Simulation summary

HfMn3Ga8 [No. 156], P = 3 GPa; PBEsol+DMFT; maximum dynamically screened moment of a d shell in the paramagnetic state: 3.558 μB; highest instantaneous on-site magnetic moment of the d electrons: 3.696 μB
VMn2Ge [P4/mmm]; PBEsol+DMFT; maximum dynamically screened moment of a d shell in the paramagnetic state: 0.540 μB; highest instantaneous on-site magnetic moment of the d electrons: 1.970 μB; mass enhancement m*/m: 1.689
MnFeSe2 [No. 115], uniaxial strain ε = -1.5% along [001]; PBEsol+DMFT; maximum dynamically screened moment of a d shell in the paramagnetic state: 2.502 μB; highest instantaneous on-site magnetic moment of the d electrons: 3.011 μB
WV2S4Se2 [P-6m2], on the lattice of WTa2S4Se2; PBEsol+DMFT; maximum dynamically screened moment of a d shell in the paramagnetic state: 0.593 μB; highest instantaneous on-site magnetic moment of the d electrons: 1.843 μB; mass enhancement m*/m: 1.570
Co [No. 225], uniaxial strain ε = -1% along [001]; PBEsol+DMFT; maximum dynamically screened moment of a d shell in the paramagnetic state: 0.657 μB; highest instantaneous on-site magnetic moment of the d electrons: 1.590 μB; mass enhancement m*/m: 2.079
Ca2NiAu3Ga4 [No. 115], (100) plane strained biaxially by +3.6%; PBEsol+DMFT; maximum dynamically screened moment of a d shell in the paramagnetic state: 0.108 μB; highest instantaneous on-site magnetic moment of the d electrons: 0.968 μB; mass enhancement m*/m: 1.102
Hf4Ru5Zn [P4/mmm], at 10 GPa; PBEsol+DMFT; maximum dynamically screened moment of a d shell in the paramagnetic state: 0.062 μB; highest instantaneous on-site magnetic moment of the d electrons: 1.446 μB; mass enhancement m*/m: 1.089
Ir5Cu [P4/mmm]; PBEsol+DMFT; maximum dynamically screened moment of a d shell in the paramagnetic state: 0.010 μB; highest instantaneous on-site magnetic moment of the d electrons: 0.402 μB; mass enhancement m*/m: 1.001